DD-RSH-CAM gives Tl3TaSe4 (space group I-43m) (on the lattice of Tl3TaS4) a computed VBM–CBM gap of 2.34 eV.
SG4 predicts that InZn₂MgCa (space group I4̄m2) has a formation enthalpy of -0.22 eV per atom.
r2SCAN meta-GGA predicts that ScHfSi (space group Ima2) has a formation enthalpy of -0.64 eV per atom.
PET-OMAD-S (machine-learned potential) gives TiAgAl2 (space group P-6m2) a polycrystalline shear modulus in the Voigt-Reuss-Hill approximation of 65.49 GPa, a Hill-averaged Young's modulus of 158.5 GPa, an elastic modulus C11 of 150.2 GPa, an elastic modulus C12 of 37.02 GPa, an elastic modulus C13 of 66.62 GPa and an elastic modulus C33 of 199.6 GPa.
MVS gives MoCaSrBaO₆ (space group F4̄3m) a computed VBM–CBM gap of 2.64 eV.
GW (G0W0@r2SCAN) gives Zn₂SrCs₂Se₂S₂ (space group C2/m) a computed VBM–CBM gap of 3.78 eV.
PET-MAD-S 1.6 (machine-learned potential) predicts that Cr3Si-type PtTa₃ has a volume per atom of 17.1 Å³/atom.
SevenNet-l3i5 (machine-learned potential) gives Cu₃Pt₂Sr (space group P6/mmm) an elastic modulus C44 of 53.68 GPa, a Hill-averaged Poisson ratio of 0.333, a longitudinal acoustic velocity (polycrystalline average) of 3.963 km/s, a transverse sound velocity v_t of the polycrystalline aggregate of 1.983 km/s and a Debye temperature (elastic) of 255.1 K.
HSE06 hybrid DFT predicts that CuBa₂O₃ (space group Immm) has a computed VBM–CBM gap of 0.00 eV.
PET-MAD-S 1.6+D3(BJ) (machine-learned potential) predicts that SrGa2S2Se2 (space group Cccm) (remark: without LO-TO splitting) has a highest phonon wavenumber at q = 0 (without LO–TO splitting) of 381 1/cm.
HSE06 hybrid DFT gives CdCu2SiS4 (space group Pmn21) (remark: without LO-TO splitting) a highest phonon wavenumber at q = 0 (without LO–TO splitting) of 531 1/cm.
DFT (PBEsol) predicts that K4AuHCl2 (space group P2/m) (remark: doubtful) has a hole effective mass (harmonic mean over directions) of 2.683 m₀.